First-principles data

| Formula | Symmetry | Case | Functional | Remark | Ionization potential (IP) [eV] |
|---|---|---|---|---|---|
| TlNa$_{2}$PS$_{4}$ | I-42m, tetragonal | (100) facet, d$_{slab}$ = 14.1 Å | r2SCAN+rVV10 | - | 5.93 |
| B2PSb | R3m | (11-20) surface, 6.9 Å film | DFT-HSE06 | - | 5.47 |
| cadmium diarsenide | P4$_{1}$2$_{1}$2, tetragonal | (001) facet, d$_{slab}$ = 15.4 Å | HISS | - | 5.13 |
| PtK$_{2}$As$_{2}$ | Cmcm, orthorhombic | (100) facet, d$_{slab}$ = 12.6 Å | DFT (LDA) | - | 2.08 |
| IrRb$_{4}$O$_{4}$ | I4/m, tetragonal | (100) facet, d$_{slab}$ = 16.3 Å | HISS | not the ground state | 2.71 |
| Cd$_{4}$MgO$_{5}$ | - | (001) thin film, thickness ≈ 9 Å, Hg substituted for the outermost Cd | DFT-r2SCAN | - | 5.11 |
| LaYAsSb | R3m | (11-20) surface, 4.3 Å film | DFT-HSE06 | - | 4.48 |
| AlGaBa | P4/nmm, tetragonal | (100) facet, d$_{slab}$ = 4.4 Å | DFT-PBEsol | - | 2.78 |
| AlInN$_{2}$ | Pna2$_{1}$, orthorhombic | (010) facet, d$_{slab}$ = 13.3 Å | DFT-HSE06 | - | 6.20 |
| CaBaS$_{2}$ | P6$_{3}$/mmc, hexagonal | (11-20) facet, d$_{slab}$ = 6.2 Å | r2SCAN+rVV10+SOC | - | 3.94 |
| Sn5S6Se4 | - | sheet | DFT-PBEsol | - | 6.16 |
| SrO$_{3}$ | Aea2, orthorhombic | (100) facet, d$_{slab}$ = 11.7 Å | DFT-HSE06 | - | 5.15 |